According to ωB97M-V/SMD//B3LYP-D4, the third intermediate in the aqueous cleavage of the Si-Si bond of SiF-Si under the dimer of a nine-atom cage cut from Si(100) and capped with H (a cluster model of silicon) by F⁻ (3 further explicit waters, etchant at 1 mol/L, associative path; at this point: with the bond broken and a new group on the center) has an IAO charge on the central Si atom of 1.19 e, an intrinsic atomic orbital (IAO) charge of the departing silicon of -0.33 e and a Wiberg bond index of the newly formed Si–O bond of 0.33. According to ωB97M-V/SMD//B3LYP-D4, the SiF₃-SnH₃ cluster model of SiGeSn in the second intermediate state of silicon–tin bond scission by OH⁻ in water (3 further explicit waters, etchant at 1 mol/L, associative path; at this point: with the bond broken and a new group on the center) has an IAO charge on the central Si atom of 2.11 e, an intrinsic atomic orbital (IAO) charge of the departing tin of -0.15 e and a Wiberg bond index of the newly formed Si–O bond of 0.90. At the ωB97M-V/SMD//B3LYP-D4 level, the third intermediate in the aqueous cleavage of the Si-Ge bond of SiF3-GeH3 (a cluster model of SiGe) by F⁻ (3 further explicit waters, etchant at 1 mol/L, associative path; at this point: with the bond broken and a new group on the center) shows an IAO charge on the central Si atom of 2.08 e, an intrinsic atomic orbital (IAO) charge of the departing germanium of -0.37 e and a Wiberg bond index of the newly formed Si–O bond of 0.59. At the ωB97M-V/SMD//B3LYP-D4 level, transition state 3 of the Si(GeH₃)(OH)₂-GeH₃ + HF₂⁻ reaction in water (Si–Ge scission pathway, cluster model of SiGe) (3 further explicit waters, etchant at 1 mol/L, associative path; at this point: H transfer) shows an IAO charge on the central Si atom of 1.62 e and an intrinsic atomic orbital (IAO) charge of the departing germanium of -0.18 e. According to ωB97M-V/SMD//B3LYP-D4, the third transition state in the aqueous cleavage of the Si-Si bond of Si(OH)3-SiH3 (a cluster model of silicon) by OH⁻ (3 further explicit waters, etchant at 1 mol/L, associative path; at this point: H transfer) has an IAO charge on the central Si atom of 1.91 e and an intrinsic atomic orbital (IAO) charge of the departing silicon of -0.05 e. According to ωB97M-V/SMD//B3LYP-D4, the third transition state in the aqueous cleavage of the Si-Si bond of Si(SiH3)(OH)2-SiH3 (a cluster model of silicon) by F⁻ (3 further explicit waters, etchant at 1 mol/L, associative path; at this point: H transfer) has an IAO charge on the central Si atom of 1.58 e and an intrinsic atomic orbital (IAO) charge of the departing silicon of -0.09 e. According to ωB97M-V/SMD//B3LYP-D4, the first intermediate in the aqueous cleavage of the Si-C bond of Si(CH2SiH3)(OH)2-CH2SiH3 (a cluster model of SiC or SiCO) by HF (3 further explicit waters, etchant at 1 mol/L, dissociative path; at this point: with the bond broken and nothing in its place) has an IAO charge on the central Si atom of 1.77 e and an intrinsic atomic orbital (IAO) charge of the departing carbon of -0.89 e. According to ωB97M-V/SMD//B3LYP-D4, the second intermediate in the aqueous cleavage of the Si-Si bond of SiF2-Si on an edge of a ten-atom cage cut from silicon and capped with H, as on a (100) face (a cluster model of silicon) by HF2⁻ (3 further explicit waters, etchant at 1 mol/L, associative path; at this point: with the bond broken and a new group on the center) has an IAO charge on the central Si atom of 1.66 e and an intrinsic atomic orbital (IAO) charge of the departing silicon of -0.34 e.